Co2NiAl [P4/mmm, tetragonal], Cd on the Al site (Cd(Al)), 1/8 substitution / r2SCAN meta-GGA / substitution energy: 2.3 eV
LaZnGa3 [I4mm], Al substituting for Ga (5-fold site), 1 in 15 / DFT (PBEsol) / substitution energy: 0.3 eV
IrGa2 [P-62m], Sn substituting for Ga (12-fold site), 1 in 18 / r2SCAN+SOC / substitution energy: 1.1 eV
orthorhombic black P, substitutional N atom (N(P)), 1/24 substitution / PET-MAD-S 1.6 (machine-learned potential) (remark: doubtful: it includes the strain energy of another functional's geometry) / substitution energy: 0.8 eV